Computed values

GeSiO4 (Cmmm), neutral O vacancy (next to 2 Ge and 1 Si), 24-atom cell, from the pure elements by LDA (remark: doubtful: it includes the strain energy of another functional's geometry) -> ΔE_f 5.01 eV